First-principles data

Formula & Symmetry & Method & Result \\
\hline
Li2TmZn4 intermetallic & P6_3/mmc & DFT (r2SCAN) & K_0 43 GPa \\
ScAl3C3 (scandium aluminum carbide) & R3m & DFT (r2SCAN) & formation energy -0.45 eV atom⁻¹ \\
CuPO2F2 & C2/m & hybrid DFT (HSE06) & computed E_g 3.24 eV \\
PdNbSbO5 & Pm & hybrid DFT (HSE06) & computed smallest direct gap 2.39 eV \\